single gas-phase pair of neutral Si and W atoms, lowest electronic state found, classical scattering, repulsive part of the potential, vs. center-of-mass energy / scalar-relativistic CCSD(T) (remark: not checked against measurements; a point of its curve is missing; less sure, as one determinant describes the pair poorly) / diffusion cross section at 100 eV 3.94 Å² / diffusion cross section at 300 eV 2.42 Å²
single gas-phase pair of neutral Ar and Au atoms, lowest electronic state found, classical scattering, repulsive part of the potential, vs. center-of-mass energy / scalar-relativistic MP2 (remark: not checked against measurements) / diffusion cross section at 100 eV 4.34 Å² / diffusion cross section at 300 eV 2.71 Å² / diffusion cross section at 1000 eV 1.50 Å²
single gas-phase pair of neutral Sc and I atoms, lowest electronic state found, classical scattering, repulsive part of the potential, vs. center-of-mass energy / scalar-relativistic LDA (remark: not checked against measurements) / diffusion cross section at 100 eV 4.89 Å² / diffusion cross section at 300 eV 2.92 Å² / diffusion cross section at 1000 eV 1.47 Å² / diffusion cross section at 3000 eV 0.740 Å²
single gas-phase pair of neutral He and Li atoms, lowest electronic state found, classical scattering, repulsive part of the potential, vs. center-of-mass energy / scalar-relativistic Hartree-Fock (remark: not checked against measurements) / diffusion cross section at 100 eV 0.472 Å² / diffusion cross section at 300 eV 0.139 Å² / diffusion cross section at 1000 eV 0.0292 Å²